Computed values

Crystal & Case & Functional & Remark & Estimated asymptotic outward kinetic energy of GeH for an initial recoil energy of 8.223 eV [eV] \\
\hline
Ge(100)-(2×1):OH,H (one OH and one H per dimer, same-side OH ordering along the row) & recoil ejection of GeH from the surface, surface-normal impulse toward the vacuum on all of GeH, linked to the slab by 3 Ge–Ge bonds, its Ge located 2.12 Å below the uppermost atom, 1.28 nm² cell at 0 K & r²SCAN molecular dynamics & not checked against measurements & 0.65 \\